DFT results

Calculations on tetragonal Nb1 Ni4 P4 V4 (I4/m) with r2SCAN yield an elongation of the equilibrium crystal shape of 1, a flatness of the Wulff construction of 1.04, a Wulff area fraction of the main facet family of 27 %, a ⟨γ⟩_Wulff of 2.05 J m⁻², a ΔEf (5 nm particle) of -0.590 eV/atom and a sphericity of the Wulff shape of 0.95.
With r2SCAN, we obtain for monoclinic Mg1 O4 Te1 (P2_1/c) an elongation of the equilibrium crystal shape of 1.5, a flatness of the Wulff construction of 1.036, a Wulff area fraction of the main facet family of 41 %, a ⟨γ⟩_Wulff of 1.28 J m⁻², a ΔEf (5 nm particle) of -1.656 eV/atom and a sphericity of the Wulff shape of 0.90.
Calculations on tetragonal Ge1 Nb1 Sc1 (P4/nmm) with r2SCAN yield an elongation of the equilibrium crystal shape of 1, a flatness of the Wulff construction of 1.468, a Wulff area fraction of the main facet family of 34 %, a ⟨γ⟩_Wulff of 1.58 J m⁻², a ΔEf (5 nm particle) of -0.473 eV/atom and a sphericity of the Wulff shape of 0.90.
Calculations on Ti6Ge5 (Ibam) with r2SCAN yield an elongation of the equilibrium crystal shape of 1.07, a flatness of the Wulff construction of 1.031, a Wulff area fraction of the main facet family of 21 %, a ⟨γ⟩_Wulff of 1.72 J m⁻², a ΔEf (5 nm particle) of -0.494 eV/atom and a sphericity of the Wulff shape of 0.95.
With r2SCAN, we obtain for orthorhombic Ge1 Pr1 Si1 (Imma) an elongation of the equilibrium crystal shape of 1.08, a flatness of the Wulff construction of 1.29, a Wulff area fraction of the main facet family of 33 %, a ⟨γ⟩_Wulff of 0.64 J m⁻², a ΔEf (5 nm particle) of -0.531 eV/atom and a sphericity of the Wulff shape of 0.92.
Calculations on rhombohedral F3 Li4 (R-3m) with r2SCAN yield an elongation of the equilibrium crystal shape of 1.07, a flatness of the Wulff construction of 1, a Wulff area fraction of the main facet family of 87 %, a ⟨γ⟩_Wulff of 0.36 J m⁻², a ΔEf (5 nm particle) of -2.633 eV/atom and a sphericity of the Wulff shape of 0.822.
Calculations on monoclinic Co3 Pd7 (C2/m) with r2SCAN yield an elongation of the equilibrium crystal shape of 1.021, a flatness of the Wulff construction of 1, a Wulff area fraction of the main facet family of 36 %, a ⟨γ⟩_Wulff of 1.61 J m⁻², a ΔEf (5 nm particle) of 0.190 eV/atom and a sphericity of the Wulff shape of 0.93.
Calculations on monoclinic Na2Ni2C12O12·2H2O (P2_1/c) with r2SCAN yield an elongation of the equilibrium crystal shape of 1.38, a flatness of the Wulff construction of 1.591, a Wulff area fraction of the main facet family of 35 %, a ⟨γ⟩_Wulff of 0.40 J m⁻², a ΔEf (5 nm particle) of -0.951 eV/atom and a sphericity of the Wulff shape of 0.84.
Calculations on cubic Ge3 Sc4 (I-43d) with r2SCAN yield an elongation of the equilibrium crystal shape of 1, a flatness of the Wulff construction of 1, a ⟨γ⟩_Wulff of 1.456 J m⁻², a ΔEf (5 nm particle) of -0.705 eV/atom and a sphericity of the Wulff shape of 0.98.
With r²SCAN+rVV10, we obtain for Mn2HfSe6 (P-3m1) an elongation of the equilibrium crystal shape of 1, a flatness of the Wulff construction of 3.67, a Wulff area fraction of the main facet family of 58 %, a ⟨γ⟩_Wulff of 0.36 J m⁻², a ΔEf (5 nm particle) of -0.870 eV/atom and a sphericity of the Wulff shape of 0.70.
With r²SCAN+rVV10, we obtain for Nb7Fe6 (R-3m) an elongation of the equilibrium crystal shape of 1.01, a flatness of the Wulff construction of 1, a ⟨γ⟩_Wulff of 2.92 J m⁻², a ΔEf (5 nm particle) of 0.312 eV/atom and a sphericity of the Wulff shape of 0.98.
Calculations on orthorhombic N3 Sc1 Ti2 (Immm) with r2SCAN yield an elongation of the equilibrium crystal shape of 1, a flatness of the Wulff construction of 1, a ⟨γ⟩_Wulff of 1.446 J m⁻², a ΔEf (5 nm particle) of -1.872 eV/atom and a sphericity of the Wulff shape of 0.81.
With r2SCAN, we obtain for triclinic I6 Li3 Mn1 O18 (P-1) an elongation of the equilibrium crystal shape of 1.07, a flatness of the Wulff construction of 1.11 and a Wulff area fraction of the main facet family of 22 %.
Calculations on orthorhombic Ag1 P1 Se1 (Pnma) with r²SCAN+rVV10 yield an elongation of the equilibrium crystal shape of 1.06, a flatness of the Wulff construction of 1.06, a Wulff area fraction of the main facet family of 40 %, a ⟨γ⟩_Wulff of 0.386 J m⁻², a ΔEf (5 nm particle) of 0.014 eV/atom and a sphericity of the Wulff shape of 0.87.
Calculations on tetragonal Ca1 Hg2 Te4 Zn1 (I-4) with r²SCAN+rVV10 (remark: with most of the surface rearranged) yield an elongation of the equilibrium crystal shape of 1, a flatness of the Wulff construction of 1.02, a Wulff area fraction of the main facet family of 58 %, a ⟨γ⟩_Wulff of 0.29 J m⁻², a ΔEf (5 nm particle) of -0.485 eV/atom and a sphericity of the Wulff shape of 0.92.
With r²SCAN+rVV10, we obtain for La3BiO (Pm-3m) an elongation of the equilibrium crystal shape of 1, a flatness of the Wulff construction of 1, a ⟨γ⟩_Wulff of 0.916 J m⁻², a ΔEf (5 nm particle) of -1.529 eV/atom and a sphericity of the Wulff shape of 0.96.
Calculations on Sc2MgO (R-3m) with r2SCAN yield an elongation of the equilibrium crystal shape of 1.13, a flatness of the Wulff construction of 1, a Wulff area fraction of the main facet family of 52 %, a ⟨γ⟩_Wulff of 1.12 J m⁻², a ΔEf (5 nm particle) of -1.422 eV/atom and a sphericity of the Wulff shape of 0.93.
With r2SCAN, we obtain for NbMo2O8 (P-3m1) an elongation of the equilibrium crystal shape of 1, a flatness of the Wulff construction of 2.68, a Wulff area fraction of the main facet family of 60 %, a ⟨γ⟩_Wulff of 0.28 J m⁻², a ΔEf (5 nm particle) of -2.239 eV/atom and a sphericity of the Wulff shape of 0.74.
With r2SCAN, we obtain for Ti3Cu4 (I4/mmm) an elongation of the equilibrium crystal shape of 1.05, a flatness of the Wulff construction of 1, a ⟨γ⟩_Wulff of 2.113 J m⁻², a ΔEf (5 nm particle) of 0.088 eV/atom and a sphericity of the Wulff shape of 0.95.
With r2SCAN, we obtain for rhombohedral Mn2 Ni1 Pt1 Sb2 (R3m) an elongation of the equilibrium crystal shape of 1.02, a flatness of the Wulff construction of 1, a Wulff area fraction of the main facet family of 17 %, a ⟨γ⟩_Wulff of 1.22 J m⁻², a ΔEf (5 nm particle) of -0.306 eV/atom and a sphericity of the Wulff shape of 0.96.
With r2SCAN, we obtain for rhombohedral Co7 Pt6 (R-3m) an elongation of the equilibrium crystal shape of 1.02, a flatness of the Wulff construction of 1, a Wulff area fraction of the main facet family of 21 %, a ⟨γ⟩_Wulff of 2.02 J m⁻², a ΔEf (5 nm particle) of 0.106 eV/atom and a sphericity of the Wulff shape of 0.98.
With r²SCAN+rVV10, we obtain for orthorhombic C2 U1 W1 (Pnma) an elongation of the equilibrium crystal shape of 1, a flatness of the Wulff construction of 1.17, a Wulff area fraction of the main facet family of 30 %, a ⟨γ⟩_Wulff of 2.86 J m⁻², a ΔEf (5 nm particle) of -0.103 eV/atom and a sphericity of the Wulff shape of 0.95.
With r²SCAN+rVV10, we obtain for Ba3BiAs4 (Immm) an elongation of the equilibrium crystal shape of 1.05, a flatness of the Wulff construction of 1.11, a Wulff area fraction of the main facet family of 28 %, a ⟨γ⟩_Wulff of 0.572 J m⁻², a ΔEf (5 nm particle) of -0.867 eV/atom and a sphericity of the Wulff shape of 0.95.
Calculations on UTc2Ni (P4/mmm) with r2SCAN yield an elongation of the equilibrium crystal shape of 1, a flatness of the Wulff construction of 1.04, a Wulff area fraction of the main facet family of 32 %, a ⟨γ⟩_Wulff of 2.247 J m⁻², a ΔEf (5 nm particle) of 0.091 eV/atom and a sphericity of the Wulff shape of 0.97.
With r2SCAN, we obtain for rhombohedral Bi1 Ni2 O6 Pb1 (R3) an elongation of the equilibrium crystal shape of 1, a flatness of the Wulff construction of 1.2, a Wulff area fraction of the main facet family of 41 %, a ⟨γ⟩_Wulff of 0.81 J m⁻², a ΔEf (5 nm particle) of -1.006 eV/atom and a sphericity of the Wulff shape of 0.93.
Calculations on orthorhombic As1 Ba1 K1 O4 (Pnma) with r2SCAN yield an elongation of the equilibrium crystal shape of 1.03, a flatness of the Wulff construction of 1.202, a Wulff area fraction of the main facet family of 33 %, a ⟨γ⟩_Wulff of 0.55 J m⁻², a ΔEf (5 nm particle) of -2.225 eV/atom and a sphericity of the Wulff shape of 0.94.
Calculations on tetragonal Fe4 Ho1 P2 (P4_2/mnm) with r2SCAN yield an elongation of the equilibrium crystal shape of 1, a flatness of the Wulff construction of 1.06, a ⟨γ⟩_Wulff of 1.70 J m⁻², a ΔEf (5 nm particle) of -0.473 eV/atom, a sphericity of the Wulff shape of 0.95 and a contribution of {001} to the surface area of the equilibrium crystal shape (ECS) of 4.5 %.
With r²SCAN+rVV10, we obtain for orthorhombic B3 Mn2 (Cmcm) an elongation of the equilibrium crystal shape of 1.08, a flatness of the Wulff construction of 1.06, a ⟨γ⟩_Wulff of 2.39 J m⁻², a ΔEf (5 nm particle) of -0.218 eV/atom and a sphericity of the Wulff shape of 0.91.
Calculations on delafossite CuRhO2 (R-3m) with r²SCAN+U yield an elongation of the equilibrium crystal shape of 1.4, a flatness of the Wulff construction of 1, a Wulff area fraction of the main facet family of 74 %, a ⟨γ⟩_Wulff of 1.32 J m⁻², a ΔEf (5 nm particle) of -0.749 eV/atom and a sphericity of the Wulff shape of 0.88.
Calculations on hexagonal Ag5 Ba1 (P6/mmm) with r²SCAN+rVV10 yield an elongation of the equilibrium crystal shape of 1.12, a flatness of the Wulff construction of 1, a Wulff area fraction of the main facet family of 41 %, a ⟨γ⟩_Wulff of 0.91 J m⁻², a ΔEf (5 nm particle) of 0.009 eV/atom and a sphericity of the Wulff shape of 0.97.
With r²SCAN+rVV10, we obtain for orthorhombic Ni1 Sn2 Sr1 (Cmcm) an elongation of the equilibrium crystal shape of 1.07, a flatness of the Wulff construction of 1.11, a Wulff area fraction of the main facet family of 34 %, a ⟨γ⟩_Wulff of 0.97 J m⁻², a ΔEf (5 nm particle) of -0.366 eV/atom and a sphericity of the Wulff shape of 0.96.
Calculations on cubic Au1 Ga1 Ti6 (Pm-3) with r²SCAN+rVV10 yield an elongation of the equilibrium crystal shape of 1, a flatness of the Wulff construction of 1, a ⟨γ⟩_Wulff of 2.28 J m⁻², a ΔEf (5 nm particle) of -0.091 eV/atom and a sphericity of the Wulff shape of 0.98.